Computed values

r2SCAN gives Ti3Rh2IrGa3 (space group P-62m) a g(EF) of 0.26 per eV per atom.
r2SCAN gives Y12Cr5C15 (space group P-62m, No. 189) a calculated band gap of 0.00 eV.
r2SCAN predicts that NdMn2Ge2 (space group I4/mmm, No. 139) has a g(EF) of 0.45 per eV per atom.
r2SCAN predicts that Mg6Pd10Ag (space group P-31m, No. 162) has a PDOS(EF) of palladium 4d orbitals per eV per atom of Pd of 0.16 and a PDOS(EF) of silver 4d orbitals per eV per atom of Ag of 0.027.
r2SCAN predicts that Sc2ZnAl3 (space group P63/mmc, No. 194) has a net magnetization of 0.10 μ_B/atom.
r2SCAN shifted to the HSE06 gap predicts that Li4Er3TmS8 (space group R-3m, No. 166) has a refractive index n (λ → ∞) of 2.32, a high-frequency dielectric constant ε∞ of 5.38, a 589 nm refractive index of 2.43, a Δn (long-wavelength limit) of 0.095, an optical anisotropy Δn (589 nm) of 0.117 and an Abbe coefficient of 16.
r2SCAN+rVV10 predicts that BiAsN (space group C2/m, No. 12) has a magnitude of e²qQ/h at the As site of 8.57 MHz, an As NQR frequency ν_NQR (highest line) of 4.66 MHz, a main component Vzz of the EFG tensor at N of -11.3 ×10²¹ V/m², a quadrupole asymmetry parameter for nitrogen of 0.02, a magnitude of e²qQ/h at the N site of 5.58 MHz and a N NQR frequency ν_NQR (highest line) of 4.22 MHz.
r2SCAN+rVV10 predicts that ordered Cs1.5Na0.5AuAs (space group Pm, No. 6) has a volume per atom of 33.3 Å³ per atom.
HSE06 gives Ru2Te3Se (space group Pm) a calculated E_gap with SO coupling of 0.00 eV.
r2SCAN+U+rVV10 gives K3CoBr5 (space group I4/mcm, No. 140) a minimum cobalt–bromine bond distance d_min of 2.40 Å and a minimum potassium–bromine bond distance d_min of 3.22 Å.
r2SCAN with spin–orbit coupling predicts that ScCo2B2C (space group I4/mmm) has an orbital contribution to the Co magnetic moment with spins oriented along the c axis of 0.034 μ_B and an orbital moment of Co for a-axis magnetisation of 0.047 μ_B.
r2SCAN gives Fe4Pd5Pt2 (space group C2/m, No. 12) a Fermi-level DOS including spin-orbit effects of 0.61 per eV per atom.